Simulation summary

We ran DD-PBE0 on HSE06 geometries on vanadium (V, which isn't a vacancy) on B's site in BN (space group F-43m) (charge 0, spin 1, about Td symmetry, nucleus: B with 4 N at 1.56 Å, 3.61 Å from the atom with the most spin, mean of 6 alike) and found that its isotropic ¹¹B hyperfine coupling a is 0.12 MHz, its axial ¹¹B hyperfine coupling b (A∥ = a + 2b) is 0.57 MHz, its quadrupole coupling eQVzz/h of ¹¹B is -0.05 MHz and its net spin on the atom (in its Voronoi cell) is 0.000 electrons.